Formula & Symmetry & Case & Method & Remark & Result \\
\hline
Ru2Al3 & I4/mmm & vacancy-assisted Be migration, on Al's site, paired with a vacancy of Al, rich limits set by the pure elements or spontaneous vacancies, ignoring other compounds & PBEsol on r²SCAN geometries & the same calculation in r2SCAN missed its lab check; diffusion in real samples may be far faster & activation energy of diffusion with equilibrium vacancies, Ru-rich 2.98 eV; activation energy of diffusion with equilibrium vacancies, Al-rich 4.09 eV \\
tungsten disilicide (WSi2) & I4/mmm & vacancy-assisted Sc migration, on W's site, paired with a vacancy of W, rich limits set by the pure elements or spontaneous vacancies, ignoring other compounds & PBEsol on r²SCAN geometries & the same calculation in r2SCAN missed its lab check; may not be converged with the cell's size; an upper bound; diffusion in real samples may be far faster & activation energy of diffusion with equilibrium vacancies, W-rich 9.76 eV; activation energy of diffusion with equilibrium vacancies, Si-rich 8.42 eV \\
hafnium (Hf) & P6_3/mmc & vacancy-assisted Ta migration, on Hf's site, paired with a vacancy of Hf & DFT (r2SCAN) & this method missed its lab check on differences between solutes & intrinsic diffusion activation energy (equilibrium vacancies) 3.53 eV; extrinsic diffusion activation energy (fixed vacancy concentration) 1.01 eV \\
iridium dioxide (IrO2) & P4_2/mnm & vacancy-assisted Mn migration, on Ir's site, paired with a vacancy of Ir, rich limits set by the pure elements or spontaneous vacancies, ignoring other compounds & PBEsol on r²SCAN geometries & the same calculation in r2SCAN missed its lab check; a saddle isn't fully relaxed; a lower path may be missing; diffusion in real samples may be far faster & activation energy of diffusion with equilibrium vacancies, Ir-rich 7.21 eV; activation energy of diffusion with equilibrium vacancies, O-rich 4.55 eV \\